First-principles data

HSE06 (relaxed in HSE06) predicts that chlorine substituting for oxygen in amorphous gallium zinc oxide with Ga:Zn = 1:5 (remark: a learned potential made the glass; not checked against measurements) has a standard deviation over sites of the Fermi level, counted upwards from the conduction band minimum, at which the ion takes two electrons and parts into a neutral O vacancy and a distant ion (charge +1) of 0.33 eV.

r²SCAN predicts that Cl_O in amorphous In-Ga-Zn-O (In:Ga:Zn = 1:2:1) (remark: a learned potential made the glass; not checked against measurements; the sites that gave a value needn't be typical) has a standard deviation over sites of the Fermi level, counted upwards from the conduction band minimum, at which the ion takes two electrons and parts into a neutral O vacancy and a distant ion (charge +1) of 0.38 eV.